Simulation summary

a search for hops corrected in HSE06 (with a learned potential, which alone relaxed some or all structures) predicts that rutile hafnium oxide [P42/mnm, #136] (ion: Cu, by: interstitial, directions: 1) has a HSE06 migration barrier of interstitial Cu along the lowest-energy path of 0.14 eV. a search for hops corrected in HSE06 (with a learned potential, which alone relaxed some or all structures) gives Hf(CN2)2 [Pbcn] (remark: here with no correction for the supercell's size) a HSE06 migration barrier of interstitial Cu along the lowest-energy path of 0.578 eV. HSE06 (on a learned potential's structures, which DFT didn't relax again where its forces were small, with any size correction from that potential's own relaxations, and in HSE06's lattice) predicts that CaZrO3 [R3c] (ion: Cu, by: interstitial, directions: 1) has a HSE06 migration barrier of interstitial Cu along the lowest-energy path of 0.869 eV. a search for hops corrected in HSE06 (with a learned potential, which alone relaxed some or all structures) predicts that IrY3O6 [R-3, #148] (remark: here with no correction for the supercell's size) has a HSE06 migration barrier of interstitial Cu along the lowest-energy path of 1.943 eV. HSE06 (on a learned potential's structures, which DFT didn't relax again where its forces were small, with any size correction from that potential's own relaxations, and in HSE06's lattice) predicts that melilite-type CoBa2Ge2O7 has a HSE06 migration barrier of interstitial Cu along the lowest-energy path of 0.748 eV. a search for hops corrected in HSE06 (with a learned potential, which alone relaxed some or all structures) predicts that TiTh2O6 [P212121, #19] has a HSE06 migration barrier of interstitial Cu along the lowest-energy path of 1.575 eV. a search for hops corrected in HSE06 (with a learned potential, which alone relaxed some or all structures) predicts that SrCo2V2O8 [I41/acd] has a HSE06 migration barrier of interstitial Cu along the lowest-energy path of 0.758 eV. HSE06 (on a learned potential's structures, which DFT didn't relax again where its forces were small, with any size correction from that potential's own relaxations, and in HSE06's lattice) gives Ba3Ti3O12B2 [P-62m, #189] a HSE06 migration barrier of interstitial Cu along the lowest-energy path of 2.038 eV. HSE06 (on a learned potential's structures, which DFT didn't relax again where its forces were small, with any size correction from that potential's own relaxations, and in HSE06's lattice) gives ilmenite magnesium titanate a HSE06 migration barrier of interstitial Cu along the lowest-energy path of 1.751 eV. a search for hops corrected in HSE06 (with a learned potential, which alone relaxed some or all structures) gives ZrGe2O6 [C2/c, #15] (ion: Cu, by: interstitial, directions: 1) (remark: here with no correction for the supercell's size) a HSE06 migration barrier of interstitial Cu along the lowest-energy path of 0.473 eV. a search for hops corrected in HSE06 (with a learned potential, which alone relaxed some or all structures) gives B1 calcium oxide a HSE06 migration barrier of interstitial Cu along the lowest-energy path of 0.134 eV. a search for hops corrected in HSE06 (with a learned potential, which alone relaxed some or all structures) predicts that SrGeTeO6 [P312] (ion: Cu, by: interstitial, directions: 1) (remark: here with no correction for the supercell's size) has a HSE06 migration barrier of interstitial Cu along the lowest-energy path of 0.448 eV. HSE06 (on a learned potential's structures, which DFT didn't relax again where its forces were small, with any size correction from that potential's own relaxations, and in HSE06's lattice) gives Mg2GeSiN4 [Pmn21] a HSE06 migration barrier of interstitial Cu along the lowest-energy path of 0.2 eV. a search for hops corrected in HSE06 (with a learned potential, which alone relaxed some or all structures) predicts that barium yttrium oxide [Pnma, #62] (ion: Cu, by: interstitial, directions: 1) has a HSE06 migration barrier of interstitial Cu along the lowest-energy path of 0.819 eV. a search for hops corrected in HSE06 (with a learned potential, which alone relaxed some or all structures) predicts that Sc2Mg2CaO6 [Cmcm, #63] (ion: Cu, by: interstitial, directions: 1) has a HSE06 migration barrier of interstitial Cu along the lowest-energy path of 1.915 eV. HSE06 (on a learned potential's structures, which DFT didn't relax again where its forces were small, with any size correction from that potential's own relaxations, and in HSE06's lattice) predicts that TiGeO4 [Cmmm] (remark: here with no correction for the supercell's size) has a HSE06 migration barrier of interstitial Cu along the lowest-energy path of 0.209 eV.